| Crystal | Space group | Case | Method | Remark | Result |
|---|---|---|---|---|---|
| Li2PbZrSe4 | Pmm2 | at 2 GPa | MACE-MPA-0 (machine-learned potential) | - | average volume per atom 23 Å3/atom |
| SnGeSb4Se8 | - | sheet | r²SCAN | doubtful | CBM depth below vacuum 5.7 eV |
| MoReSe2S2 | #156 | - | r²SCAN+rVV10 | - | electronic DOS g(EF) 0.510 states/eV per atom |
| Hf2ZrNbS8 | P-42m | at 5 GPa | LDA | doubtful | D(E) averaged from about 0.4 eV below to about 0.4 eV above EF 0.362 states/eV per atom |